Simulation summary

compound & symmetry & system & theory & CBM depth below vacuum [eV] \\
\hline
ordered HgSe$_{0.5}$Te$_{0.5}$(11$\bar{2}$0) surface & R3m & film 9.0 angstroms in thickness & DFT-PBEsol & 4.51 \\
CsI & - & (110) film, about 10 Å thick, with Tl for the outermost Cs & DFT-PBEsol & 3.89 \\